Relaxed structures from a DFT study of Ni(Me-amd)2 adsorbed on Al-terminated Ni2Al3(10-11)

They can include metastable forms and reference structures, such as a clean host or a free molecule. Learned potentials proposed many of the starting structures, and made any amorphous part.

A slab (Al96C8H18N4Ni49), relaxed in rev-vdW-DF2 with the first 80 atoms held:
175
Lattice="14.4624 0 0 -5.5086 13.3723 0 0 0 27.5" pbc="T T F"
Al 3.022 0.398 6
Al 11.372 2.069 6
Al 5.26 3.741 6
Al -0.852 5.412 6
Al 7.498 7.084 6
Al 1.386 8.755 6
Al 9.737 10.427 6
Al 3.625 12.099 6
Al 5.679 1.039 6.108
Al 8.526 1.554 6.054
Al -0.432 2.711 6.108
Al 2.414 3.226 6.054
Al 7.918 4.382 6.108
Al 10.764 4.897 6.054
Al 1.806 6.054 6.108
Al 4.652 6.569 6.054
Al 10.156 7.725 6.108
Al -1.46 8.24 6.054
Al 4.044 9.397 6.108
Al 6.891 9.912 6.054
Al -2.068 11.068 6.108
Al 0.779 11.583 6.054
Al 6.283 12.74 6.108
Al -5.333 13.255 6.054
Ni 1.365 1.507 7.418
Ni 9.716 3.178 7.418
Ni 3.604 4.85 7.418
Ni -2.508 6.521 7.418
Ni 5.842 8.193 7.418
Ni -0.27 9.864 7.418
Ni 8.081 11.536 7.418
Ni 1.969 13.207 7.418
Ni 10.133 0.478 7.528
Ni 4.022 2.149 7.528
Ni 12.372 3.821 7.528
Ni 6.26 5.492 7.528
Ni 0.148 7.164 7.528
Ni 8.498 8.835 7.528
Ni 2.386 10.507 7.528
Ni -3.725 12.178 7.528
Al 5.819 0.945 8.839
Al -0.292 2.617 8.839
Al 8.058 4.288 8.839
Al 1.946 5.96 8.839
Al 10.296 7.631 8.839
Al 4.184 9.303 8.839
Al -1.928 10.974 8.839
Al 6.423 12.646 8.839
Al 2.973 0.43 8.892
Al 8.477 1.587 8.946
Al 11.324 2.102 8.892
Al 2.365 3.258 8.946
Al 5.212 3.773 8.892
Al 10.716 4.929 8.946
Al -0.9 5.445 8.892
Al 4.604 6.601 8.946
Al 7.45 7.116 8.892
Al -1.508 8.273 8.946
Al 1.338 8.788 8.892
Al 6.843 9.944 8.946
Al 9.689 10.459 8.892
Al 0.73 11.616 8.946
Al 3.577 12.131 8.892
Al -5.381 13.287 8.946
Ni 10.275 0.383 10.257
Ni 4.163 2.054 10.257
Ni 12.514 3.726 10.257
Ni 6.402 5.397 10.257
Ni 0.29 7.069 10.257
Ni 8.64 8.74 10.257
Ni 2.529 10.412 10.257
Ni -3.583 12.083 10.257
Ni 12.932 1.025 10.366
Ni 6.82 2.696 10.366
Ni 0.708 4.368 10.366
Ni 9.058 6.04 10.366
Ni 2.946 7.711 10.366
Ni -3.166 9.383 10.366
Ni 5.185 11.054 10.366
Ni -0.927 12.726 10.366
Al 8.612 1.5 11.644
Al 2.496 3.172 11.627
Al 10.849 4.865 11.631
Al 4.723 6.503 11.632
Al 0.85 11.52 11.647
Al -5.254 13.209 11.637
Al 5.791 0.963 11.719
Al -0.315 2.635 11.718
Al 8.042 4.305 11.713
Al 1.901 5.991 11.742
Al 7.392 7.138 11.728
Al 10.244 7.662 11.746
Al -1.357 8.164 11.728
Al 4.166 9.315 11.691
Al 6.988 9.862 11.651
Al -1.937 10.965 11.704
Al 6.399 12.676 11.712
Al 2.935 0.45 11.78
Al 11.292 2.134 11.781
Al 5.189 3.788 11.774
Al -0.942 5.458 11.795
Al 1.301 8.822 11.812
Al 9.656 10.504 11.755
Al 3.539 12.153 11.78
Ni 13.12 0.915 13.221
Ni 7.007 2.572 13.199
Ni 0.91 4.265 13.207
Ni 3.559 4.889 13.232
Ni 9.245 5.926 13.22
Ni -2.59 6.606 13.234
Ni 3.118 7.591 13.204
Ni 5.768 8.262 13.217
Ni -3.027 9.233 13.218
Ni 5.363 10.947 13.166
Ni 7.984 11.596 13.249
Ni -0.766 12.619 13.185
Ni 1.273 1.551 13.267
Ni 9.643 3.233 13.281
Ni -0.39 9.887 13.337
Ni 1.884 13.253 13.275
Al 8.808 1.359 14.422
Al 2.701 3.03 14.364
Al 7.84 4.449 14.446
Al 11.114 4.716 14.367
Al 4.954 6.401 14.395
Al 7.541 7.147 14.387
Al 3.99 9.431 14.422
Al 9.673 10.325 14.432
Al -2.217 11.142 14.406
Al 1.03 11.374 14.388
Al -5.029 13.024 14.402
Al 3.046 0.402 14.5
Al 5.625 1.074 14.486
Al 11.402 2.061 14.5
Al -0.5 2.821 14.469
Al 5.29 3.728 14.496
Al -0.784 5.549 14.501
Al 7.085 9.773 14.473
Al 3.63 12.051 14.5
Al 6.206 12.784 14.47
Al 1.941 5.991 14.594
Al 1.366 8.664 14.602
Al 10.211 7.624 14.664
Al -1.448 8.221 14.826
Ni 0.286 7.024 15.922
N 2.159 6.092 16.589
N 10.434 7.428 16.59
H 9.079 5.833 16.659
N 1.878 8.396 16.721
N -2.123 8.738 16.651
H -0.544 10.094 16.735
H 1.774 4.047 16.763
H 1.508 10.437 17.014
C 2.319 4.829 17.316
C 9.486 6.599 17.335
C 2.318 7.253 17.274
C -3.161 8.182 17.28
H 3.378 4.521 17.383
C -1.323 9.703 17.401
C 2.016 9.611 17.527
H 3.073 9.915 17.621
H 8.624 7.177 17.718
H -1.923 10.564 17.744
H 9.97 6.074 18.172
H 1.881 4.87 18.325
H -0.827 9.252 18.279
H 1.581 9.499 18.535
C 2.975 7.251 18.629
H 3.638 8.121 18.726
H 3.568 6.345 18.785
C -3.354 8.437 18.754
H -3.359 9.52 18.947
H 10.17 8.025 19.131
H -2.524 8.011 19.339
H 2.229 7.319 19.439

A slab (Al96C8H18N4Ni49), relaxed in rev-vdW-DF2 with the first 80 atoms held:
175
Lattice="14.4624 0 0 -5.5086 13.3723 0 0 0 27.5" pbc="T T F"
Al 3.022 0.398 6
Al 11.372 2.069 6
Al 5.26 3.741 6
Al -0.852 5.412 6
Al 7.498 7.084 6
Al 1.386 8.755 6
Al 9.737 10.427 6
Al 3.625 12.099 6
Al 5.679 1.039 6.108
Al 8.526 1.554 6.054
Al -0.432 2.711 6.108
Al 2.414 3.226 6.054
Al 7.918 4.382 6.108
Al 10.764 4.897 6.054
Al 1.806 6.054 6.108
Al 4.652 6.569 6.054
Al 10.156 7.725 6.108
Al -1.46 8.24 6.054
Al 4.044 9.397 6.108
Al 6.891 9.912 6.054
Al -2.068 11.068 6.108
Al 0.779 11.583 6.054
Al 6.283 12.74 6.108
Al -5.333 13.255 6.054
Ni 1.365 1.507 7.418
Ni 9.716 3.178 7.418
Ni 3.604 4.85 7.418
Ni -2.508 6.521 7.418
Ni 5.842 8.193 7.418
Ni -0.27 9.864 7.418
Ni 8.081 11.536 7.418
Ni 1.969 13.207 7.418
Ni 10.133 0.478 7.528
Ni 4.022 2.149 7.528
Ni 12.372 3.821 7.528
Ni 6.26 5.492 7.528
Ni 0.148 7.164 7.528
Ni 8.498 8.835 7.528
Ni 2.386 10.507 7.528
Ni -3.725 12.178 7.528
Al 5.819 0.945 8.839
Al -0.292 2.617 8.839
Al 8.058 4.288 8.839
Al 1.946 5.96 8.839
Al 10.296 7.631 8.839
Al 4.184 9.303 8.839
Al -1.928 10.974 8.839
Al 6.423 12.646 8.839
Al 2.973 0.43 8.892
Al 8.477 1.587 8.946
Al 11.324 2.102 8.892
Al 2.365 3.258 8.946
Al 5.212 3.773 8.892
Al 10.716 4.929 8.946
Al -0.9 5.445 8.892
Al 4.604 6.601 8.946
Al 7.45 7.116 8.892
Al -1.508 8.273 8.946
Al 1.338 8.788 8.892
Al 6.843 9.944 8.946
Al 9.689 10.459 8.892
Al 0.73 11.616 8.946
Al 3.577 12.131 8.892
Al -5.381 13.287 8.946
Ni 10.275 0.383 10.257
Ni 4.163 2.054 10.257
Ni 12.514 3.726 10.257
Ni 6.402 5.397 10.257
Ni 0.29 7.069 10.257
Ni 8.64 8.74 10.257
Ni 2.529 10.412 10.257
Ni -3.583 12.083 10.257
Ni 12.932 1.025 10.366
Ni 6.82 2.696 10.366
Ni 0.708 4.368 10.366
Ni 9.058 6.04 10.366
Ni 2.946 7.711 10.366
Ni -3.166 9.383 10.366
Ni 5.185 11.054 10.366
Ni -0.927 12.726 10.366
Al 8.611 1.497 11.646
Al 2.503 3.169 11.641
Al 10.835 4.863 11.642
Al 4.738 6.524 11.643
Al 0.854 11.526 11.648
Al -5.257 13.21 11.646
Al 5.794 0.96 11.717
Al -0.307 2.631 11.703
Al 8.055 4.308 11.713
Al -0.955 5.458 11.719
Al 1.899 5.987 11.741
Al -1.357 8.171 11.678
Al 4.169 9.309 11.712
Al 6.975 9.828 11.703
Al 9.636 10.512 11.73
Al -1.939 10.99 11.7
Al 6.399 12.66 11.702
Al 2.936 0.45 11.792
Al 11.29 2.135 11.781
Al 5.191 3.797 11.788
Al 7.41 7.116 11.836
Al 10.228 7.667 11.775
Al 1.304 8.822 11.779
Al 3.537 12.154 11.777
Ni -2.997 9.27 13.116
Ni 13.101 0.932 13.181
Ni 7 2.583 13.185
Ni 0.907 4.244 13.188
Ni -2.55 6.591 13.208
Ni 3.095 7.58 13.178
Ni 5.337 10.938 13.2
Ni -0.756 12.608 13.207
Ni 1.269 1.557 13.296
Ni 9.636 3.238 13.273
Ni 3.549 4.896 13.26
Ni 9.258 5.956 13.323
Ni 5.765 8.269 13.303
Ni -0.38 9.891 13.313
Ni 7.95 11.586 13.272
Ni 1.872 13.252 13.281
Al 8.779 1.38 14.426
Al -0.549 2.826 14.437
Al 2.701 3.036 14.423
Al 7.827 4.469 14.435
Al 11.128 4.703 14.363
Al -0.73 5.548 14.365
Al 4.955 6.41 14.401
Al 9.661 10.305 14.36
Al -2.195 11.108 14.424
Al 1.055 11.351 14.413
Al 6.208 12.807 14.434
Al -5.096 13.038 14.417
Al 3.016 0.363 14.515
Al 5.598 1.099 14.47
Al 11.374 2.052 14.506
Al 5.302 3.75 14.521
Al 1.294 8.611 14.481
Al 3.91 9.42 14.453
Al 3.629 12.084 14.488
Al 1.864 6.018 14.556
Al 7.606 7.259 14.641
Al 10.376 7.689 14.715
Al -1.42 8.184 14.666
Al 6.955 9.847 14.687
Ni 8.847 8.897 16
N -2.667 7.958 16.289
H -2.171 5.921 16.616
N 7.392 7.433 16.7
N 6.65 9.652 16.662
H 6.496 11.724 16.907
H 8.501 5.686 16.962
C -2.965 9.088 17.105
C -2.372 6.829 17.207
N 10.255 9.471 17.208
C 6.802 8.481 17.32
C 6.169 10.807 17.423
C 7.772 6.285 17.529
H 5.065 10.84 17.464
H -0.873 9.31 17.567
H -4.046 11.551 17.603
H 6.912 5.63 17.746
H -1.818 10.813 17.714
H -1.481 7.024 17.828
H 11.227 6.635 17.867
C -1.841 9.724 17.879
C 9.976 10.64 18.049
H 8.892 10.786 18.109
H 6.569 10.842 18.449
H 8.25 6.595 18.473
C 6.294 8.338 18.732
H 5.387 8.939 18.875
H 6.054 7.293 18.955
H -1.958 9.564 18.965
H -4.085 10.515 19.067
H 7.039 8.677 19.471

A slab (Al96C8H18N4Ni49), relaxed in rev-vdW-DF2 with the first 80 atoms held:
175
Lattice="14.4624 0 0 -5.5086 13.3723 0 0 0 27.5" pbc="T T F"
Al 3.022 0.398 6
Al 11.372 2.069 6
Al 5.26 3.741 6
Al -0.852 5.412 6
Al 7.498 7.084 6
Al 1.386 8.755 6
Al 9.737 10.427 6
Al 3.625 12.099 6
Al 5.679 1.039 6.108
Al 8.526 1.554 6.054
Al -0.432 2.711 6.108
Al 2.414 3.226 6.054
Al 7.918 4.382 6.108
Al 10.764 4.897 6.054
Al 1.806 6.054 6.108
Al 4.652 6.569 6.054
Al 10.156 7.725 6.108
Al -1.46 8.24 6.054
Al 4.044 9.397 6.108
Al 6.891 9.912 6.054
Al -2.068 11.068 6.108
Al 0.779 11.583 6.054
Al 6.283 12.74 6.108
Al -5.333 13.255 6.054
Ni 1.365 1.507 7.418
Ni 9.716 3.178 7.418
Ni 3.604 4.85 7.418
Ni -2.508 6.521 7.418
Ni 5.842 8.193 7.418
Ni -0.27 9.864 7.418
Ni 8.081 11.536 7.418
Ni 1.969 13.207 7.418
Ni 10.133 0.478 7.528
Ni 4.022 2.149 7.528
Ni 12.372 3.821 7.528
Ni 6.26 5.492 7.528
Ni 0.148 7.164 7.528
Ni 8.498 8.835 7.528
Ni 2.386 10.507 7.528
Ni -3.725 12.178 7.528
Al 5.819 0.945 8.839
Al -0.292 2.617 8.839
Al 8.058 4.288 8.839
Al 1.946 5.96 8.839
Al 10.296 7.631 8.839
Al 4.184 9.303 8.839
Al -1.928 10.974 8.839
Al 6.423 12.646 8.839
Al 2.973 0.43 8.892
Al 8.477 1.587 8.946
Al 11.324 2.102 8.892
Al 2.365 3.258 8.946
Al 5.212 3.773 8.892
Al 10.716 4.929 8.946
Al -0.9 5.445 8.892
Al 4.604 6.601 8.946
Al 7.45 7.116 8.892
Al -1.508 8.273 8.946
Al 1.338 8.788 8.892
Al 6.843 9.944 8.946
Al 9.689 10.459 8.892
Al 0.73 11.616 8.946
Al 3.577 12.131 8.892
Al -5.381 13.287 8.946
Ni 10.275 0.383 10.257
Ni 4.163 2.054 10.257
Ni 12.514 3.726 10.257
Ni 6.402 5.397 10.257
Ni 0.29 7.069 10.257
Ni 8.64 8.74 10.257
Ni 2.529 10.412 10.257
Ni -3.583 12.083 10.257
Ni 12.932 1.025 10.366
Ni 6.82 2.696 10.366
Ni 0.708 4.368 10.366
Ni 9.058 6.04 10.366
Ni 2.946 7.711 10.366
Ni -3.166 9.383 10.366
Ni 5.185 11.054 10.366
Ni -0.927 12.726 10.366
Al 2.492 3.173 11.64
Al 10.846 4.854 11.63
Al 4.731 6.514 11.643
Al 0.854 11.524 11.625
Al 5.792 0.967 11.699
Al 8.613 1.501 11.665
Al -0.29 2.597 11.688
Al 8.032 4.309 11.707
Al 1.907 5.985 11.738
Al 7.398 7.145 11.749
Al 10.26 7.657 11.733
Al -1.372 8.18 11.657
Al 4.171 9.313 11.702
Al 6.993 9.873 11.711
Al -1.97 11.005 11.738
Al 3.516 12.158 11.742
Al -5.252 13.166 11.746
Al 2.923 0.468 11.753
Al 11.29 2.148 11.754
Al 5.179 3.796 11.784
Al -0.935 5.458 11.781
Al 1.311 8.812 11.775
Al 9.637 10.489 11.769
Al 6.389 12.679 11.767
Ni 6.977 2.595 13.203
Ni 0.893 4.249 13.199
Ni 9.262 5.916 13.191
Ni 3.13 7.582 13.204
Ni -2.994 9.281 13.188
Ni 5.312 10.967 13.181
Ni -0.732 12.598 13.161
Ni 1.856 13.285 13.243
Ni 13.081 0.892 13.289
Ni 1.24 1.529 13.303
Ni 9.607 3.242 13.257
Ni 3.534 4.891 13.28
Ni -2.58 6.577 13.274
Ni 5.768 8.285 13.29
Ni -0.334 9.906 13.265
Ni 7.995 11.59 13.303
Al 2.96 0.249 14.421
Al 5.538 1.089 14.443
Al 11.271 1.951 14.418
Al -0.643 2.856 14.358
Al 2.713 2.971 14.384
Al 11.114 4.653 14.385
Al 4.978 6.389 14.402
Al 7.593 7.184 14.416
Al 3.9 9.498 14.421
Al 9.816 10.49 14.45
Al 1.091 11.383 14.394
Al 3.649 12.184 14.41
Al 8.687 1.428 14.488
Al 5.278 3.731 14.513
Al 7.828 4.486 14.452
Al -0.776 5.494 14.49
Al 1.813 6.05 14.525
Al 10.148 7.763 14.521
Al -1.277 8.126 14.483
Al 1.367 8.675 14.486
Al -2.025 11.067 14.549
Al 6.928 9.84 14.674
Al 6.329 12.64 14.666
Al -5.233 13.359 14.915
Ni 8.303 11.422 15.867
H 0.219 2.551 16.647
N 6.421 10.008 16.63
N 6.32 12.337 16.637
N 0.577 0.487 16.818
H 12.242 0.995 16.92
H 6.927 7.995 16.896
H 1.898 2.167 17.08
C 0.844 1.854 17.235
C 6.109 11.152 17.254
C 6.34 8.77 17.411
C 11.774 0.17 17.475
H 5.304 8.396 17.491
N 9.332 11.663 17.466
H 10.736 0.468 17.703
C -4.661 12.872 17.709
H 9.211 9.629 17.911
H 0.583 2.027 18.292
H -3.671 10.332 18.289
C 9.703 10.528 18.304
H 12.338 0.037 18.412
H 6.759 8.889 18.422
C 5.545 11.124 18.649
H 2.494 0.504 18.675
H 4.914 10.239 18.794
H 4.941 12.016 18.847
C -3.818 13.169 18.924
H -3.363 12.258 19.327
H 9.389 10.659 19.355
H 6.352 11.089 19.401
H 1.087 0.252 19.727

A slab (Al96C8H18N4Ni49), relaxed in rev-vdW-DF2 with the first 80 atoms held:
175
Lattice="14.4624 0 0 -5.5086 13.3723 0 0 0 27.5" pbc="T T F"
Al 3.022 0.398 6
Al 11.372 2.069 6
Al 5.26 3.741 6
Al -0.852 5.412 6
Al 7.498 7.084 6
Al 1.386 8.755 6
Al 9.737 10.427 6
Al 3.625 12.099 6
Al 5.679 1.039 6.108
Al 8.526 1.554 6.054
Al -0.432 2.711 6.108
Al 2.414 3.226 6.054
Al 7.918 4.382 6.108
Al 10.764 4.897 6.054
Al 1.806 6.054 6.108
Al 4.652 6.569 6.054
Al 10.156 7.725 6.108
Al -1.46 8.24 6.054
Al 4.044 9.397 6.108
Al 6.891 9.912 6.054
Al -2.068 11.068 6.108
Al 0.779 11.583 6.054
Al 6.283 12.74 6.108
Al -5.333 13.255 6.054
Ni 1.365 1.507 7.418
Ni 9.716 3.178 7.418
Ni 3.604 4.85 7.418
Ni -2.508 6.521 7.418
Ni 5.842 8.193 7.418
Ni -0.27 9.864 7.418
Ni 8.081 11.536 7.418
Ni 1.969 13.207 7.418
Ni 10.133 0.478 7.528
Ni 4.022 2.149 7.528
Ni 12.372 3.821 7.528
Ni 6.26 5.492 7.528
Ni 0.148 7.164 7.528
Ni 8.498 8.835 7.528
Ni 2.386 10.507 7.528
Ni -3.725 12.178 7.528
Al 5.819 0.945 8.839
Al -0.292 2.617 8.839
Al 8.058 4.288 8.839
Al 1.946 5.96 8.839
Al 10.296 7.631 8.839
Al 4.184 9.303 8.839
Al -1.928 10.974 8.839
Al 6.423 12.646 8.839
Al 2.973 0.43 8.892
Al 8.477 1.587 8.946
Al 11.324 2.102 8.892
Al 2.365 3.258 8.946
Al 5.212 3.773 8.892
Al 10.716 4.929 8.946
Al -0.9 5.445 8.892
Al 4.604 6.601 8.946
Al 7.45 7.116 8.892
Al -1.508 8.273 8.946
Al 1.338 8.788 8.892
Al 6.843 9.944 8.946
Al 9.689 10.459 8.892
Al 0.73 11.616 8.946
Al 3.577 12.131 8.892
Al -5.381 13.287 8.946
Ni 10.275 0.383 10.257
Ni 4.163 2.054 10.257
Ni 12.514 3.726 10.257
Ni 6.402 5.397 10.257
Ni 0.29 7.069 10.257
Ni 8.64 8.74 10.257
Ni 2.529 10.412 10.257
Ni -3.583 12.083 10.257
Ni 12.932 1.025 10.366
Ni 6.82 2.696 10.366
Ni 0.708 4.368 10.366
Ni 9.058 6.04 10.366
Ni 2.946 7.711 10.366
Ni -3.166 9.383 10.366
Ni 5.185 11.054 10.366
Ni -0.927 12.726 10.366
Al 8.593 1.494 11.627
Al 4.729 6.525 11.63
Al -1.376 8.188 11.642
Al -0.315 2.622 11.731
Al 2.491 3.139 11.658
Al 8.045 4.283 11.697
Al 10.844 4.834 11.655
Al 1.923 5.985 11.705
Al 10.258 7.654 11.72
Al 4.147 9.322 11.727
Al 6.974 9.85 11.654
Al -1.946 10.992 11.715
Al 0.872 11.54 11.659
Al 6.428 12.649 11.682
Al -5.226 13.206 11.691
Al 2.948 0.438 11.85
Al 5.761 0.996 11.789
Al 11.281 2.119 11.783
Al 5.176 3.818 11.756
Al -0.947 5.472 11.76
Al 7.411 7.133 11.783
Al 1.302 8.818 11.771
Al 9.638 10.49 11.761
Al 3.554 12.158 11.77
Ni 0.855 4.282 13.135
Ni 13.113 0.913 13.204
Ni 3.509 4.907 13.237
Ni 9.214 5.932 13.192
Ni 3.14 7.577 13.214
Ni -2.997 9.265 13.165
Ni 5.346 10.934 13.167
Ni -0.754 12.628 13.162
Ni 1.914 13.248 13.229
Ni 1.311 1.509 13.318
Ni 7.006 2.531 13.254
Ni 9.626 3.254 13.284
Ni -2.596 6.577 13.265
Ni 5.762 8.24 13.29
Ni -0.357 9.906 13.274
Ni 7.99 11.628 13.294
Al 8.923 1.296 14.343
Al 5.143 3.532 14.421
Al 7.714 4.488 14.385
Al 5.021 6.275 14.374
Al -1.213 8.065 14.434
Al 7.102 9.792 14.441
Al 9.713 10.405 14.449
Al -2.249 11.145 14.445
Al 6.13 12.846 14.384
Al 11.458 2.158 14.493
Al -0.405 2.731 14.506
Al 2.536 3.145 14.452
Al 10.966 4.777 14.461
Al -0.857 5.376 14.465
Al 1.739 6.08 14.473
Al 7.556 7.146 14.505
Al 10.127 7.77 14.495
Al 1.399 8.721 14.476
Al 3.988 9.419 14.493
Al 1.047 11.404 14.453
Al 3.622 12.027 14.485
Al -5.13 13.122 14.632
Al 3.054 0.538 14.84
Al 5.983 0.987 14.894
Ni -0.69 12.426 15.611
H 7.244 3.083 16.622
H 7.608 12.042 16.599
N -5.173 13.283 16.562
N 6.72 1.061 16.742
N 2.48 0.821 16.759
H 4.382 1.635 17.091
N 0.263 12.375 17.22
C 1.295 0.506 17.292
H 8.52 2.079 17.346
C 7.425 2.222 17.283
C 8.112 12.764 17.259
H 12.889 0.183 17.506
C 3.449 1.48 17.643
C 1.096 13.359 17.556
H -0.644 10.547 17.651
H 3.097 2.47 17.98
H 1.076 10.594 18.091
C 0.143 11.187 18.067
H 8.377 12.219 18.179
H 7.057 2.502 18.285
H 3.682 0.867 18.531
H 8.428 0.309 18.657
C 1.029 0.829 18.744
C 1.904 13.298 18.826
H -0.04 0.836 18.974
H 1.436 1.814 19.002
H -0.142 11.445 19.101
H 1.984 12.275 19.206
H 1.518 0.093 19.404
H 6.957 0.546 19.616
